DFT results

r2SCAN predicts that Ti3Rh [#223] has a density of 6.50 g/cm³, a cohesive energy of 5.31 eV/atom and a states at Fermi level of 0.965 per eV per atom.

r²SCAN+U gives Cs2Co2O5 [#51] a density of 4.45 g/cm³ and an energy above competing phases of 79 meV/atom.